With HSE06, we obtain for NbCa4Li10NaSi4S20 (No. 5) a theoretical fundamental gap including spin–orbit effects of 2.38 eV.

With HSE06, we obtain for Zn4PS2I (No. 82) a theoretical fundamental gap including spin–orbit effects of 2.64 eV and a decomposition energy (negative if stable) of 38 meV per atom.

Calculations on WNb7IrTi7La8O48 (No. 1) with r2SCANh yield a theoretical fundamental gap including spin–orbit effects of 1.74 eV and a decomposition energy (negative if stable) of 11 meV per atom.

With r2SCANh, we obtain for Al3Mg8Cu4GeSe16 (No. 111) a theoretical fundamental gap including spin–orbit effects of 0.80 eV.

With r2SCANh, we obtain for Li18Hf8TiN18 (P-3m1) a theoretical fundamental gap including spin–orbit effects of 2.57 eV, a mass density of 7.03 g cm⁻³ and a decomposition energy (negative if stable) of 7 meV per atom.

With r2SCANh, we obtain for PdZn8Cd15Mg8O32 (No. 12) a theoretical fundamental gap including spin–orbit effects of 1.08 eV, a mass density of 7.02 g cm⁻³ and a decomposition energy (negative if stable) of 94 meV per atom.

With HSE06, we obtain for CaHf8O17 (R3) a theoretical fundamental gap including spin–orbit effects of 6.13 eV.

Calculations on Bi7As9O24 (No. 1) with r2SCANh yield a theoretical fundamental gap including spin–orbit effects of 3.40 eV, a mass density of 6.44 g cm⁻³ and a decomposition energy (negative if stable) of 57 meV per atom.